Simulation summary

Calculations on a freestanding sheet of AgPbI3 [No. 36] (1-layer) with DFT (LDA) yield an effective mass of electrons of 0.40 mₑ.
Calculations on a freestanding sheet of ScSeCl [No. 59] (1-layer) with HSE06+D3 (remark: doubtful: two programs disagree under rVV10) yield an effective mass of electrons of 1.54 mₑ.
With r2SCAN+D3(BJ), we obtain for a sheet of AsSe2 [C2/m] (3 layers) an effective mass of electrons of 0.22 mₑ.
Calculations on CuI2Br [P21/m] with r2SCAN+D3(BJ)-ATM yield an effective mass of electrons of 1.82 mₑ.
Calculations on TaIrGe [No. 216] with r2SCAN+D3(BJ) yield an effective mass of electrons of 0.28 mₑ.
Calculations on AlVO4 [No. 63] with GAM (remark: doubtful) yield an effective mass of electrons of 2.53 mₑ.
Calculations on ordered Lu2Sn0.5Ge0.5Te [No. 82] with DFT-r2SCAN yield an effective mass of electrons of 0.95 mₑ.
Calculations on ordered Cd0.5Hg0.5Te [No. 14] with DFT (LDA) yield an effective mass of electrons of 0.21 mₑ.
Calculations on Sn2SiGeN4 [Cm] with r2SCAN+D3(BJ) yield an effective mass of electrons of 0.29 mₑ.
With DFT-r2SCAN, we obtain for LiCdInSe3 [No. 8] an effective mass of electrons of 0.18 mₑ.
Calculations on Na2TaVSe4 [No. 187] with DFT-PBEsol (remark: doubtful: the gap is so narrow that the bands may be inverted) yield an effective mass of electrons of 0.96 mₑ.
With r2SCAN+rVV10, we obtain for Cs2CuMnI3Cl3 [No. 42] an effective mass of electrons of 0.78 mₑ.
With DFT-PBEsol, we obtain for Fr2TeS2 [No. 36] an effective mass of electrons of 0.55 mₑ.
With DFT-r2SCAN, we obtain for PtSnSe [No. 29] an effective mass of electrons of 0.17 mₑ.
Calculations on Rb2GeClI3 [No. 71] with rSCAN yield an effective mass of electrons of 0.13 mₑ.
With DFT-r2SCAN, we obtain for SnPbTi2O6 [I4mm] (remark: doubtful) an effective mass of electrons of 1.05 mₑ.
With rMS-RPBEl, we obtain for CdI2-type SiS2 [No. 164] an effective mass of electrons of 0.39 mₑ.
Calculations on Rb2YScS4 [No. 164] with r2SCAN+D3(BJ)-ATM yield an effective mass of electrons of 0.77 mₑ.
With optPBE-vdW, we obtain for SrMg2Ti2O7 [No. 8] (remark: doubtful) an effective mass of electrons of 1.23 mₑ.
Calculations on a sheet of β-As2Te3 [R-3m] (3 layers) with MVS yield an effective mass of electrons of 0.41 mₑ.
Calculations on Zn2In2O5 [No. 160] with PBEsol+D3 yield an effective mass of electrons of 0.14 mₑ.
Calculations on Ba2Sr2Bi2S [I4/mmm] with DFT-PBEsol yield an effective mass of electrons of 0.19 mₑ.
With HLE16, we obtain for Mg3LuSc2N3O3 [No. 12] an effective mass of electrons of 0.36 mₑ.
Calculations on a freestanding sheet of CoSeBr [No. 12] (4-layer) with HISS yield an effective mass of electrons of 0.45 mₑ.
With DFT-r2SCAN, we obtain for CsRb2Cr3Se6 [No. 8] (remark: doubtful) an effective mass of electrons of 0.48 mₑ.
Calculations on Zr3Pd4Sb2As2 [No. 121] with DFT-PBEsol yield an effective mass of electrons of 0.27 mₑ.
Calculations on RaSnF6 [No. 148] with DFT-PBEsol yield an effective mass of electrons of 0.55 mₑ.
With DFT-PBEsol, we obtain for Cu2SiSSe2 [No. 36] an effective mass of electrons of 0.13 mₑ.
With mTASK, we obtain for ordered Bi2Si0.5Ge0.5O5 [No. 8] an effective mass of electrons of 0.47 mₑ.
With N12, we obtain for Cs2PbCl6 [No. 164] an effective mass of electrons of 0.87 mₑ.
With rVV10, we obtain for a freestanding sheet of MoReS4 [No. 6] (2-layer) (remark: doubtful: the gap is so narrow that the bands may be inverted) an effective mass of electrons of 1.19 mₑ.
Calculations on Li4CaSb2 [R-3m] with TASK yield an effective mass of electrons of 0.41 mₑ.